First-principles data

Compound & Symmetry & System & Functional & Result \\
\hline
Pt2Ni3Sn4 & P3m1 & - & r²SCAN & lattice constant a 4.166 Å; lattice constant c 10.44 Å; density 11.02 g/cm³; mean distance to the nearest neighbour 2.573 Å; shortest distance between two atoms 2.407 Å \\
In6GaAs7 & I-4m2 & Pb substituting for In (site 1 of 3), 1 in 12 & r²SCAN & lattice constant a 4.294 Å; lattice constant c 42.72 Å; mean distance from the doped site to its 4 nearest neighbours 2.783 Å; change in volume per atom 1.785 % \\
Sr2AsI & R-3m & La substituting for Sr, 1 in 14 & r²SCAN & lattice constant a 4.592 Å; lattice constant c 23.41 Å; mean distance from the doped site to its 3 nearest neighbours 2.953 Å; change in volume per atom -1.540 % \\
triclinic iron pyroborate & P$\bar{1}$ & Si dopant on a B site (site 1 of 2), 1-in-8 replacement & PBEsol & lattice constant a 3.023 Å; lattice constant b 6.613 Å; lattice constant c 8.918 Å; mean distance from the doped site to its 3 nearest neighbours 1.602 Å; change in volume per atom 2.108 % \\
orthorhombic Sn$_{4}$CaSe$_{5}$ & Immm & - & r²SCAN & lattice constant a 4.254 Å; lattice constant b 6.011 Å; lattice constant c 21.32 Å \\
trigonal Al$_{2}$CuNiCo & P3m1 & Au dopant on a Cu site, 1-in-6 replacement & r²SCAN & lattice constant a 3.934 Å; lattice constant c 4.901 Å; mean distance from the doped site to its 11 nearest neighbours 2.685 Å; change in volume per atom 1.483 % \\
triclinic In$_{2}$ZnSSe$_{3}$ & P1 & Br dopant on a Se site (site 2 of 3), 1-in-15 replacement & r²SCAN & lattice constant a 5.720 Å; lattice constant b 5.743 Å; lattice constant c 7.026 Å; mean distance from the doped site to its 3 nearest neighbours 2.763 Å; change in volume per atom 1.844 % \\
CrTa$_{4}$ & - & (100) film, roughly 7 Å in thickness, corresponding to a {210} face of the cubic parent & PBEsol & lattice constant a 3.156 Å; lattice constant b 7.214 Å; mean distance to the nearest neighbour 2.624 Å; height between the outermost atoms 6.236 Å \\
tetragonal Ga$_{2}$ScY$_{2}$ & P4/mbm & - & r²SCAN & lattice constant a 7.497 Å; lattice constant c 4.241 Å \\
Cu2Sb-type MnAlGe & P4/nmm & Li substituting for Ge, 1 in 8 & PBEsol & lattice constant a 3.817 Å; lattice constant c 5.909 Å; mean distance from the doped site to its 9 nearest neighbours 2.554 Å; change in volume per atom -0.144 % \\
LaRhGa & P4/nmm & Ge substituting for Ga, 1 in 8 & r²SCAN & lattice constant a 4.316 Å; lattice constant c 7.226 Å; mean distance from the doped site to its 4 nearest neighbours 2.534 Å; change in volume per atom -0.324 % \\
orthorhombic Al$_{4}$La & Immm & Y dopant on a La site, 1-in-5 replacement & PBEsol & lattice constant a 4.260 Å; lattice constant b 4.261 Å; lattice constant c 11.30 Å; mean distance from the doped site to its 16 nearest neighbours 3.396 Å; change in volume per atom -1.204 % \\